Compound	Case	Theory	Remark	Result
near-interfacial O_i defect in an a-HfO2/a-InGaZnO4 stack	3.8 Å into the amorphous HfO2 from interface 1, bonded to 3 Hf at charge +2, bonded to 1 Ga + 2 Hf + 1 In at charge -2	TASK	one site in one model; a metastable level in HSE06; the defect moves or rebonds away from this site; the same calculation in HSE06 missed its lab check	transition level above valence band of amorphous InGaZnO4 (0/-1) 1.98 eV
substitutional C on an O site near the amorphous SiO2/amorphous InGaZnO4 interface	6.7 Å into the amorphous InGaZnO4 from interface 2	HISS	one site in one model; one charge is only metastable; includes a wider rearrangement of the stack; an unsure charge correction; its depth differs with its charge; the same calculation in HSE06 missed its lab check	transition level above valence band of amorphous InGaZnO4 (+6/+5) 5.46 eV